Simulation summary

orthorhombic ordered Sn0.2Ge0.1Si0.7 (space group #44), +3% [001]/[100] shear strain by GGA-PBEsol → energy relative to the unstrained cell 3.561 meV/atom, shear stress 1.674 GPa
HfTi3O8 (space group P2), +1.5% biaxial strain in the (001) plane by PET-OMAD-S (machine-learned potential) → energy relative to the unstrained cell 4.796 meV/atom, mean in-plane stress, positive in tension 4.681 GPa
wurtzite GaAs (space group P63mc), -1.5% biaxial strain in the (0001) plane by Tersoff (force field) → energy relative to the unstrained cell 4.500 meV/atom, mean in-plane stress, positive in tension -2.165 GPa
orthorhombic TaNb5N6 (space group #44), [001] axis strained uniaxially by -3% by SevenNet-0 (machine-learned potential) → energy relative to the unstrained cell 11.58 meV/atom, uniaxial stress, positive in tension -11.09 GPa
tetragonal YSc2GaN4 (space group #139), biaxially strained by -2% in the (100) plane by GGA-PBEsol → energy relative to the unstrained cell 13.74 meV/atom, mean in-plane stress, positive in tension -9.655 GPa
trigonal ordered Si0.5Ge0.5 (space group #156), biaxially strained by +1.5% in the (11-20) plane by GFN1-xTB (tight binding) → energy relative to the unstrained cell 4.761 meV/atom, mean in-plane stress, positive in tension 2.149 GPa
orthorhombic In3GaPSb3 (space group #25), uniaxial strain ∥ [001]: +3.6%, transverse dimensions constant by r2SCAN+rVV10 → energy relative to the unstrained cell 8.080 meV/atom, uniaxial stress, positive in tension 2.466 GPa
hexagonal TiMoS4 (space group #187), +1.5% [11-20]/[1-100] shear strain by PBE+D3(BJ) → energy relative to the unstrained cell 0.764 meV/atom, shear stress 0.960 GPa
BiSbTe3, two-dimensional structure, biaxially strained in plane by -3% by PET-OMAD-S+D3(BJ) (machine-learned potential) → energy relative to the unstrained cell 10.09 meV/atom, mean in-plane stress, positive in tension -1.824 N/m
tetragonal TaNb2W4Al (space group #123), biaxially strained by +3.6% in the (110) plane by PET-MAD-S 1.6 (machine-learned potential) → energy relative to the unstrained cell 37.01 meV/atom, mean in-plane stress, positive in tension 9.607 GPa
trigonal CdZrCSe (space group #156), uniaxial strain ∥ [0001]: +2%, transverse dimensions constant by DFT-LDA → energy relative to the unstrained cell 2.311 meV/atom, uniaxial stress, positive in tension 1.614 GPa
hexagonal ordered W0.25Mo0.75Te2 (space group #187), uniaxial strain ∥ [11-20]: -3%, transverse dimensions constant by rVV10 → energy relative to the unstrained cell 9.393 meV/atom, uniaxial stress, positive in tension -3.946 GPa
orthorhombic WMo2Al (space group #40), [001] axis strained uniaxially by -1.2% by MACE-MPA-0 (machine-learned potential) → energy relative to the unstrained cell 2.082 meV/atom, uniaxial stress, positive in tension -3.664 GPa
orthorhombic CdMgBr2I2 (space group #25), +2.4% [010]/[001] shear strain by PBE+D3(BJ) → energy relative to the unstrained cell 0.452 meV/atom, shear stress 0.170 GPa
rhombohedral ordered InAs0.5Sb0.5 (space group #160), [1-100] axis strained uniaxially by +1% by MACE-MPA-0 (machine-learned potential) → energy relative to the unstrained cell 0.517 meV/atom, uniaxial stress, positive in tension 0.500 GPa
trigonal Co3Al (space group #164), [11-20] axis strained uniaxially by -3% by MACE-MPA-0 (machine-learned potential) → energy relative to the unstrained cell 7.689 meV/atom, uniaxial stress, positive in tension -7.296 GPa
PbHf3Se8 (space group Cmmm), +1.5% uniaxial strain along [010], other dimensions held by SevenNet-l3i5 (machine-learned potential) → energy relative to the unstrained cell 1.822 meV/atom, uniaxial stress, positive in tension 1.347 GPa
trigonal Se (space group P3221), +0.5% biaxial strain in the (0001) plane by PBE+D3(BJ) (remark: doubtful: it relaxed to a cell whose proportions differ from the given one's by over 8%) → energy relative to the unstrained cell 0.069 meV/atom, mean in-plane stress, positive in tension 0.150 GPa
hexagonal ScTaMn4 (space group #187), ε_biax = +2.4% in the (0001) plane, all other strains zero by PET-OMat-S (machine-learned potential) → energy relative to the unstrained cell 16.75 meV/atom, mean in-plane stress, positive in tension 7.713 GPa
β-GaS (space group #194), uniaxial strain ∥ [1-100]: +1.5%, transverse dimensions constant by PBE+D3(BJ) → energy relative to the unstrained cell 1.405 meV/atom, uniaxial stress, positive in tension 1.618 GPa
monoclinic HfSe2 (space group #14), biaxially strained by +1% in the (100) plane by PET-OMAD-S (machine-learned potential) → energy relative to the unstrained cell 1.889 meV/atom, mean in-plane stress, positive in tension 1.320 GPa
trigonal Si2CGe (space group #156), biaxially strained by -1.5% in the (0001) plane by PET-OMAD-S (machine-learned potential) → energy relative to the unstrained cell 3.307 meV/atom, mean in-plane stress, positive in tension -2.445 GPa
tetragonal HfO2 (space group #137), [001] axis strained uniaxially by +2% by GGA-PBE → energy relative to the unstrained cell 2.997 meV/atom, uniaxial stress, positive in tension 4.852 GPa
cubic Nb3Sb (space group #223), biaxially strained by -3.6% in the (001) plane by DFT-LDA → energy relative to the unstrained cell 62.50 meV/atom, mean in-plane stress, positive in tension -16.72 GPa
orthorhombic ordered W0.25Mo0.75C (space group #25), biaxially strained by +1.6% in the (001) plane by SevenNet-0 (machine-learned potential) → energy relative to the unstrained cell 9.500 meV/atom, mean in-plane stress, positive in tension 8.690 GPa
B6P (space group R-3m), -1% biaxial strain in the (10-10) plane by CHGNet 0.3.0 (machine-learned potential) → energy relative to the unstrained cell 1.343 meV/atom, mean in-plane stress, positive in tension -2.381 GPa
trigonal TiSi3C4 (space group #156), biaxially strained by -0.8% in the (0001) plane by GGA-PBEsol → energy relative to the unstrained cell 2.207 meV/atom, mean in-plane stress, positive in tension -4.093 GPa
rhombohedral Na2HCl (space group #166), ε_biax = -2.4% in the (0001) plane, all other strains zero by r²SCAN → energy relative to the unstrained cell 5.797 meV/atom, mean in-plane stress, positive in tension -1.649 GPa
orthorhombic TaNbAsP (space group #44), biaxially strained by +0.5% in the (100) plane by GGA-PBEsol → energy relative to the unstrained cell 0.785 meV/atom, mean in-plane stress, positive in tension 1.555 GPa
orthorhombic NiSi (space group #59), [010] axis strained uniaxially by +1.2% by MACE-MPA-0 (machine-learned potential) (remark: doubtful: it relaxed to a cell whose proportions differ from the given one's by over 8%) → energy relative to the unstrained cell 0.486 meV/atom, uniaxial stress, positive in tension 1.108 GPa
Bi5SbSe4Te5 (space group Cm), +2.4% biaxial strain in the (001) plane by PBE+D3(BJ) → energy relative to the unstrained cell 7.385 meV/atom, mean in-plane stress, positive in tension 1.560 GPa
monoclinic TaVO5 (space group #11), biaxially strained by -1.2% in the (001) plane by PET-MAD-S 1.6 (machine-learned potential) → energy relative to the unstrained cell 2.434 meV/atom, mean in-plane stress, positive in tension -2.581 GPa